CH₃CH₂CHCH₂(a) → CH₃CHCHCH₂(a) + H(a) on the Ru(0001) facet; harmonic transition-state theory on RPBE//rev-vdW-DF2; log10 of the forward rate constant in s⁻¹ (200 °C): 9.1; log10 of the forward rate constant in s⁻¹ (300 °C): 9.9; log10 of the forward rate constant in s⁻¹ (400 °C): 10.4; log10 of the backward rate constant in s⁻¹ (300 °C, per site at unit coverages): 7.0; log10 of the reaction probability per collision from the gas (300 °C): -5.3